Computed values

compound & symmetry & system & functional & remark & result \\
\hline
In$_{11}$CdSc$_2$Y$_2$ & Cm, no. 8 & far pair & PBEsol & doubtful: the reference from which the result counts may be unsound & pair association energy (negative favors association) -0.093 eV \\
BiSc$_5$(010) surface & Cmmm, no. 65 & 7.0 Å film & HISS & - & N(E) within ~0.2 eV of E$_F$ 1.436 states/eV per atom \\
AlCo$_2$Si$_2$ & P-3m1, no. 164 & point defect Sb$_{\mathrm{Si}}$, 1 in 18 & LDA & doubtful: it includes the strain energy of another functional's geometry & energy of substitution 1.71 eV \\
Co$_2$MgP$_2$ & I4/mmm, no. 139 & point defect Fe$_{\mathrm{Co}}$, 1 in 10 & PET-OMat-S (machine-learned potential) & - & energy of substitution 0.01 eV \\
ordered AlSb$_{0.75}$P$_{0.25}$ & Imma, no. 74 & - & HSE06 & - & density 3.705 g cm⁻³; mean nearest-neighbour distance 2.506 Å; a-axis lattice constant 8.491 Å; unit cell dimension b 10.46 Å; lattice parameter c 10.17 Å; average bond length from P to its 4 closest atoms 2.430 Å \\
Zn$_2$SnCs$_2$Te$_4$(010) surface & C2/m, no. 12 & 4.5 Å film & PBEsol & - & surface energy γ 0.23 J m-2 \\
Sm$_2$OS$_2$(010) surface & P2$_1$/c, no. 14 & 3.5 Å film & PBEsol & - & maximum spin magnetic moment on a single atom 5.018 μ_B \\
Zr$_4$ScN$_5$ & - & (110)-cut slab, about 10 Å thick ({210} on the underlying cubic axes) & r²SCAN & - & N(E) within ~0.2 eV of E$_F$ 0.335 states/eV per atom \\
ScSH(11-20) surface & P-6m2, no. 187 & 5.2 Å film & r2SCAN+D3(BJ)-ATM & - & surface energy γ 1.56 J m-2 \\
alpha-PdTi & - & point defect Hf$_{\mathrm{Ti}}$, 1 in 16 & PET-MAD-S 1.6 (machine-learned potential) & - & energy of substitution -0.06 eV \\
Au$_6$Si & P4/mmm, no. 123 & point defect Cu$_{\mathrm{Au}}$ (site 2 of 3), 1 in 24 & r²SCAN & - & a-axis lattice constant 4.182 Å; lattice parameter c 6.980 Å; mean dopant-site bond length (CN = 12) 2.879 Å; relative variation of the volume per atom -1.057 % \\
Hf2NbTe6 & - & neutral Te vacancy (next to 1 Hf and 2 Nb) in a sheet, 27-atom cell & r²SCAN & doubtful: the result may have an error that comes from the set-up or the analysis & electron work function 4.74 eV \\